Computed values

## clean TiN(100) surface, reaction [C4H9S]* + RuCpEt(CO)2 → [C4H9S]Ru(C5H5)Et(CO)* + CO (RuCpEt(CO)2 = dicarbonyl(cyclopentadienyl)(ethyl)ruthenium) at a full inhibitor layer of butanethiol (bound by BuSH → C4H9S* + ½ H2; 5.6 per nm²), less one molecule per cell,, 1.78 nm² surface unit cell, gas-phase pressure of 10 Pa
transition-state theory on rev-vdW-DF2//r²SCAN+rVV10 results
remark: not checked against measurements; a higher saddle may lie on the way; from a constrained structure, not a true saddle; the reference layer relaxed to a lower form; with estimated vibrations
log10 of the probability of reaction per gas-surface collision at 250 °C: -35.8